First-principles data

monoclinic As2Se3 [P21/c, No. 14], substitutional Nb on the As site, Wyckoff position 4e, coordinated by 3 Se at 2.43 Å on average by r²SCAN+rVV10 (remark: the spin is unsure) -> local moment on the Nb atom (charge 0, in its PAW sphere) 1.23 μB, local moment on the Nb atom (charge -1, in its PAW sphere) 0.18 μB
equilibrium [Pb(C6H5O7)(H2O)2]⁻ ⇌ [Pb(C6H4O7)(H2O)]²⁻ + H2O + H⁺ in aqueous solution, ligand, in any protonation state: citrate by PBE0-D3(BJ)/SMD//B3LYP-D4 with 12 explicit outer waters (remark: the same calculation in ωB97M-V/SMD missed its lab check; the method's mean absolute error on like measurements is 2.2 log units) -> pKa at 25 °C 5.9
hydroxyl-terminated α-Al2O3(0001) at a bridging OH coverage of 15.3 nm⁻², Cl atom (bonded to 2 Al; accepting an H bond from O) of intact adsorbed Al2Cl6, adsorbate coverage of 0.73 per nm² by PBEsol ΔSCF on r²SCAN+rVV10 geometries (remark: not checked against measurements; partly dissociated, with a bond stretched by over 18%) -> core-level Cl 2p3/2 binding-energy shift (relative to Cl bonded to 2 Al in gaseous Al2Cl6) -4.25 eV
amorphous In-Ga-Zn-O (In:Ga:Zn = 5:1:3), 11 non-hydroxyl O atoms (those within 4 Å of the defect) at interstitial H (charge -1; as a hydroxyl; nearest metals Zn at 2.4 Å, Zn at 2.5 Å, In at 2.7 Å, In at 3.0 Å and Zn at 3.1 Å) by r2SCAN meta-GGA (remark: not checked against measurements; a learned potential made the glass; it may ionize in a larger cell; metals trap two of the electrons, and in HSE06 such forms are almost never as stable as charge +1; without the cell's charged background, about 0.2 eV higher per unit of positive charge) -> mean initial-state O 1s binding-energy shift (relative to the same atoms without the defect) -0.06 eV
hexagonal La2O3 [P-3m1], Hf on La's site next to Hf on La's site, charge -1, spin 1/2, about C1 symmetry, nucleus: La with 7 O at 2.37 to 3.10 Å, with the most spin by PBEsol on HSE06 geometries (remark: this charge is never the stable one; the cell is far too small for this state) -> net spin on the atom (in its Voronoi cell) 0.126 electrons
Ge [Fd-3m, No. 227], cleavage on the (100) plane, cleaved between layers 1.42 Å apart, reconstructed surface cell 8.03 × 8.03 Å by HSE06 on r²SCAN geometries (remark: not checked against measurements) -> relaxed work of separation (both faces together, for the lowest structure found in r2SCAN) 2.05 J/m²
zircon (ZrSiO4), substitutional C on the O site by r2SCAN meta-GGA (remark: the spin is unsure; this charge state isn't settled) -> local moment on the C atom (charge +1, in its PAW sphere) 0.43 μB, local moment on the C atom (charge 0, in its PAW sphere) 0.78 μB, local moment on the C atom (charge -1, in its PAW sphere) 0.36 μB
aqueous-phase water attack that cleaves the Si-O bond of a low-k carbon-doped oxide model (the Si(CH3)(OH)2-OH cluster), associative mechanism, in pure water, 3 extra water molecules treated explicitly by r²SCAN-D4/SMD//B3LYP-D4 (remark: this method missed its lab check) -> Gibbs energy barrier at 25 °C (largest rise from the reactants or any minimum reached first) 102.0 kJ/mol, log10 of the Eyring rate per bond in s⁻¹ (25 °C, in pure water) -5.1
gaseous Te(NEt2)(OH), name: (diethylamido)(hydroxo)tellurium by ωB97M-V//ωB97X-D3(BJ) -> Te 5p share of the extra electron's orbital in the relaxed anion 58 %, N 2p share of the extra electron's orbital in the relaxed anion 19 %, O 2p share of the extra electron's orbital in the relaxed anion 13 %, H 1s share of the extra electron's orbital in the relaxed anion 4 %, root-mean-square radius of the extra electron's orbital in the relaxed anion 2.0 Å
H3O⁺-mediated Al–N bond hydrolysis in AlCl2(H2O)–NHAl(OH)2(H2O) (AlN cluster model) in aqueous solution, hydrolytic pathway, 1 M etchant, 3 added explicit waters by ωB97M-V/SMD//B3LYP-D4 (remark: this method missed its lab check; includes the metal's uptake of water; the metal may hold too few waters; forms with a further bridge, which can be much lower, were left out) -> Gibbs energy of the reactant complex relative to the separated reactants (25 °C) -19.0 kJ/mol, Gibbs energy of the transition state relative to the separated reactants (Al-N breaks, 25 °C) 21.3 kJ/mol, Gibbs energy of the product complex relative to the separated reactants (25 °C) -86.2 kJ/mol
the reaction NiCp2* → Ni(Cp)* + (Cp)* on Ni/Si-terminated NiSi(010) (axes b < a < c) by r²SCAN+rVV10//rev-vdW-DF2 (remark: this method puts whole depositions too far uphill) -> reaction energy (each species adsorbed separately) -2.95 eV
amorphous In-Ga-Zn oxide (In:Ga:Zn = 1:1:2), O atom (bonded to 1 In, 1 Ga and 2 Zn; 3.16 Å from the defect) at an O vacancy holding one H (charge +1; as H on metal; the missing O was bonded to 2 In and 2 Zn; nearest metals Zn at 1.7 Å, In at 2.2 Å, In at 2.5 Å, Zn at 2.7 Å and Ga at 3.2 Å) by LAK on r²SCAN geometries (remark: such values missed their lab check; a learned potential made the glass) -> quadrupole coupling C_Q of ¹⁷O 3.71 MHz